Simulation summary

TiSi2 (Cmcm), Hf migration by the vacancy mechanism, on Ti's site, paired with a vacancy of Ti, axes a < c < b, rich limits set by the pure elements or spontaneous vacancies, ignoring other compounds | PBEsol on r2SCAN geometries (remark: the same calculation in r2SCAN missed its lab check; diffusion in real samples may be far faster) | activation energy of diffusion with equilibrium vacancies (Ti-rich): 8.62 eV | activation energy of diffusion with equilibrium vacancies (Si-rich): 6.61 eV